Compound  Space group  Case  Functional  Remark  Result
monoclinic ZnGaInO4  P2/m  O–Hf complex (O(i)–Hf(In)), Ga and Zn ordered in rows, charge +2, spin 1/2, on the In site with 6 O at a mean 2.19 Å, about Cs symmetry, nucleus: O with 1 Zn at 2.00 Å and 3 In at 2.14 to 2.18 Å, 3.95 Å from the atom with the most spin, mean of 2 alike  HSE  -  smallest-magnitude principal value of the ¹⁷O hyperfine tensor 0.06 MHz; ¹⁷O A-tensor eigenvalue of intermediate magnitude 0.16 MHz; principal component of A(¹⁷O) with the largest absolute value -9.60 MHz; core contribution to the ¹⁷O Fermi contact term 2.62 MHz
gaseous Ir(C2H4)2(HCOO)  -  -  ωB97X-D3(BJ)  -  dipole moment μ 0.61 D
amorphous Al2O3 surface at a coverage of 7.2 F atoms per nm²  -  Co atom (bonded to 7 C) of intact adsorbed CoCp(CO)2, surface concentration Γ = 0.90 nm⁻²  r2SCAN on r2SCAN+rVV10 geometries  one small patch, and a learned potential made the glass; the surface is metastable, as it has a lower form; a bond of the surface opens  Bader effective charge of cobalt in the ground state 0.60 e; atoms-in-molecules (AIM) charge on Co with the core vacancy present and its charge counted 0.48 e; Bader electrons gained by the adsorbate upon core-hole creation (overestimates the charge transfer) 0.06
amorphous SiO2 with 4.1 OH per nm²  -  band of the rock of CH3 bonded to Si (mixed with the antisymmetric Si-C stretch of CH3 bonded to Si; the 2nd highest in wavenumber of 3 such; 2 modes per cell) at the reacting site after the step O-H* + SiMe3Cl → O-SiMe3* + HCl, 1.5 nm² cell  r2SCAN+rVV10  one small patch, and a learned potential made the glass; the product may have lower forms  contrib. of named motion to band 65 %
cleavage of the Si–N bond by aqueous OH⁻ in the Si(NH2)3-NHCH3 cluster model of SiCN  -  plus 3 explicit H2O, etchant conc. 1 M, proceeding associatively  LC-ωPBE-D3(BJ)/SMD//B3LYP-D4  this method missed its lab check; the change with temperature is unreliable; ωB97M-V's Si-N barriers are far below those from measured etch rates  log10 of the reaction rate per bond in 1/s from the Eyring equation at 80 °C with 1 M etchant -1.0
bcc Mo(110)/S/bcc Mo(110) junction with 12.5 S atoms per nm²  -  stacking from bottom to top, close-packed rows parallel  PBEsol + Landauer transport  the same calculation in r2SCAN missed its lab check on sharp joins of pure metals; an idealized interface  AR 1.91 fΩ m²; average reflection probability R 69.6 %; G/A (Landauer) 0.3636 ×10¹⁵ S/m²
SiCl3N(CH3)2* → SiCl2N(CH3)2* + Cl* on Ni/Si-terminated NiSi(111)  -  -  harmonic transition-state theory on r2SCAN+rVV10//rev-vdW-DF2  the same calculation in rev-vdW-DF2 missed its lab check on barriers; the saddle is mainly another motion than the bond's breaking  log10(k_f/s⁻¹) at 200 °C 8.3; log10(k_f/s⁻¹) at 300 °C 9.0; log10(k_f/s⁻¹) at 400 °C 9.5; log10 k_b (s⁻¹ per site, unit coverages) at 300 °C -7.4; reactive sticking coefficient at 300 °C (log10) -2.5
Zn-doped monoclinic Hf0.5Zr0.5O2 (P21/c) with Zn on 9.38% of cation sites and charge-compensating vacancies on 4.69% of O sites  -  cell and ions relaxed to zero stress, single Zr15Hf14Zn3O61 SQS cell  r²SCAN  not checked against measurements  total energy relative to the ferroelectric orthorhombic phase (Pca21) -48.3 meV per formula unit
polar orthorhombic (Pca21) Hf0.5Zr0.5O2 with Ce on 12.5% of the cation sites  -  (111) film at -2% biaxial strain, one quasi-random Hf14Zr14Ce4O64 cell, single domain, axis 1 the long one and 3 along the polarization as counted from fluorite  DFT-LDA  not checked against measurements  elastic tensor component C44 82 GPa; elastic tensor component C55 89 GPa; elastic tensor component C66 125 GPa
wurtzite ZnO  P63mc  Cd substituting for Zn (Cd(Zn))  r2SCAN with HSE06 band edges  -  only stable charge state 0.00 e
hexagonal GaN  -  H–O complex (H(i)–O(N)), energetically preferred configuration in each charge state  r²SCAN  not checked against measurements  relaxation volume in charge state 0 3.8 Å3; dE_f/dε for biaxial strain in the (001) plane, tension positive, q = 0 -46 meV/%; strain derivative of the defect formation energy for uniaxial stress along [100] (tensile strain positive), charge state 0, minimum over defect orientations -24 meV/%; strain sensitivity of the defect formation energy under [100] uniaxial tensile stress, signed maximum over orientations (q = 0) 2 meV/%
Si(110) surface with each topmost Si atom bonded to one H atom  -  etch step (*Si)(*SiH)2SiH + H2O(g) → (*SiH)2SiH(OH) + *SiH (H2O breaking the Si-Si back bond), A_cell = 1.25 nm²  r2SCAN+rVV10  this method missed its lab check on barriers  E_act (adsorbed reactants → TS) 1.47 eV; saddle-point energy relative to the separated-reactant asymptote 1.33 eV; reverse barrier 1.54 eV; effective barrier (largest energy rise from an earlier to a later state along the pathway) 1.47 eV
the gas-phase insertion MoO2Br2 + SiF2 → MoO2(SiBrF2)Br  -  -  ωB97M-V//ωB97X-D3(BJ)  this method missed its lab check on activation energies; a lower saddle may exist; part of the path wasn't followed, so the barrier may be higher  Δ‡H at 298 K referenced to the separated reactants (singlet reaction path) 5.8 kJ/mol
zinc-blende AlAs  F-43m  Ge on Al's site, charge +1, atom: Al with 4 As at 2.45 to 2.49 Å, 4.0 Å from the defect  HSE06 ΔSCF on r2SCAN geometries  such values missed their lab check, which had only other elements  Al 2p core-level binding energy shift from the defect-free crystal 0.33 eV
neutral Fe atom interacting with a neutral Ir atom in vacuum  -  lowest electronic state found, relative to the separated-atom limit  scalar-relativistic CCSD(T)  not checked against measurements; lacks spin-orbit coupling, which matters here  pair potential V(r) at r = 1.6 Å 4.603 eV
cyclic fragment cyclo[CCHCHCHCH] on Ru/Si-terminated RuSi(110) with CsCl-type structure  -  -  RPBE//rev-vdW-DF2  the same calculation in rev-vdW-DF2 missed its lab check  formation energy with CH4(g) and H2(g) as reference states 7.32 eV
Al(CH3)F2(ads) → AlF2(ads) + CH3(ads) on Rh(211)  -  -  optB88-vdW//rev-vdW-DF2  this method puts whole depositions too far uphill  ΔE of reaction with adsorbates at infinite separation -0.48 eV
Si0.5Ge0.5(100)-(2×1), with one H on each dimer atom  -  reaction Si-H* + SiMe3(NMe2) → Si-SiMe3* + HNMe2 (SiMe3(NMe2) = (dimethylamino)trimethylsilane), 1.22 nm² cell  ωB97M-V//r2SCAN+rVV10  r2SCAN+rVV10 missed its lab check on barriers; one random arrangement of the alloy  surface reaction barrier starting from the adsorbed state 1.28 eV; ΔE‡ relative to the separated reactants 0.75 eV
gaseous RhF(NH2)  -  name: amidofluororhodium  r2SCAN-D4//ωB97X-D3(BJ)  a ground state's spin is unsure  electronic energy difference E(doublet) − E(quartet) 0.13 eV
Ru (hcp) sigma-7 (21-30)[0001] symmetric tilt boundary containing Ta  -  1 solute atom per 0.61 nm²  RPBE  only its sign in r2SCAN was checked against measurements; the host has moments that may be an artifact  change in ideal work of separation per segregant atom, Rice-Wang thermodynamic model, segregant at its most favourable site on either fracture surface (negative if embrittling) 0.32 eV
bimolecular oxidative-addition reaction between Co(CO)3(g) and NH3(g) producing CoH(NH2)(CO)3(g)  -  -  ωB97M-V//ωB97X-D3(BJ)  this method missed its lab check on transition metals' reaction enthalpies; a species has a lower, rearranged form  reaction enthalpy ΔH_r (298 K) 46.9 kJ/mol; ΔG_r at 1 bar and 100 °C 97.6 kJ/mol; ΔG_r at 1 bar and 200 °C 111.2 kJ/mol; ΔG_r at 1 bar and 300 °C 124.6 kJ/mol; ΔG_r at 1 bar and 400 °C 137.8 kJ/mol
gas-phase dissociative ionization e⁻ + BCl(NEt2) → B(NEt2)⁺ + Cl + 2 e⁻  -  -  PBE0-D3(BJ)//ωB97X-D3(BJ)  not checked against measurements  thermochemical reaction threshold ΔE(0 K) 11.66 eV
gas-phase reaction AlCpI2 → AlI2 + Cp  -  -  RPBE//PBE0-D3(BJ)  not checked against measurements  heat of reaction, ΔH, at 298 K 249.0 kJ/mol
gas-phase oxidative addition Rh(MeCp) + Si2H6 → Rh(MeCp)(SiH3)2  -  -  r2SCAN-D4//ωB97X-D3(BJ)  the same calculation in ωB97M-V missed its lab check on transition metals' reaction enthalpies  reaction enthalpy ΔH_r (298 K) -255.0 kJ/mol
gas-phase ion-pair formation e⁻ + AlMe2(NMe3) → AlMe2⁻ + NMe3⁺ + e⁻  -  -  ωB97M-V//ωB97X-D3(BJ)  not checked against measurements  thermochemical reaction threshold ΔE(0 K) 7.76 eV
brookite TiO2 with 1 Al for Ti and 1 Sb for Ti in 8 formula units  -  lowest-energy configuration found, zero stress, space group P1  HSE06 on r2SCAN+rVV10 geometries  not checked against measurements; the brookite cell's phonons weren't tested  computed energy band gap 4.12 eV
β-Si3N4  -  vacancy–Mg complex (V(N)–Mg(Si)), charge state +1, at the N site with 3 Si neighbors at 1.73 Å  r²SCAN  such values missed their lab check; the frozen core may make Si's shifts 10 to 20% too large  average initial-state Si 2p core-level shift (CLS, binding-energy scale) from pristine bulk for 2 atoms in the shell 3.0 Å from the defect center, lower in value of the shell's 2 environments -0.20 eV; initial-state ΔE_B(Si 2p) w.r.t. perfect crystal (avg. of 2 atoms at r = 3.0 Å from defect center, higher-valued of 2 site types at this r) 1.52 eV
non-crystalline In–Ga–Zn oxide with [In]:[Ga]:[Zn] = 1:3:6  -  O vacancy holding one H (charge 0; as H on metal; the missing O was bonded to 1 In and 2 Zn; nearest metals Zn at 1.8 Å, In at 2.2 Å, Zn at 2.5 Å, Zn at 2.8 Å and Zn at 3.0 Å)  LAK on r2SCAN geometries  not checked against measurements; a learned potential made the glass; it may ionize in a larger cell; this form is never the stable one in HSE06  standard deviation of the complete electron paramagnetic resonance line shape from hyperfine coupling to indium, gallium and hydrogen nuclei 15.2 mT; square root of the second central moment of the full EPR spectrum due to In, Ga and H hyperfine interactions without the nucleus contributing most 12.2 mT; spin-density participation ratio normalised to a cell of about 150 atoms 0.068
ligand-exchange reaction Cu(acac)2(g) + Zn(C2H5)2(g) → Cu(C2H5)(acac)(g) + Zn(C2H5)(acac)(g)  -  acac: acetylacetonate  PBE0-D3(BJ)//ωB97X-D3(BJ)  not checked against measurements; the saddle lies below the separated products  doublet TS enthalpy relative to isolated reactants (T = 298 K) -19.9 kJ/mol
Σ3 (111)[1-10] symmetric tilt grain boundary in CsCl-type NiAl  -  -  PBEsol + Landauer transport  the same calculation in r2SCAN missed its lab check on pure metals' clean boundaries  AR 0.681 fΩ m²; average reflection probability R 42.4 %; G/A (Landauer) 0.6235 ×10¹⁵ S/m²
N adatom on Co/Si-terminated CoSi2(110)  -  -  r2SCAN+rVV10//rev-vdW-DF2  the same calculation in rev-vdW-DF2 missed its lab check  formation energy with NH3(g) and H2(g) as reference states 0.48 eV
gaseous ZrF2(OH)2  -  name: difluorodihydroxozirconium  ωB97M-V without VV10//ωB97X-D3(BJ)  -  μ 3.34 D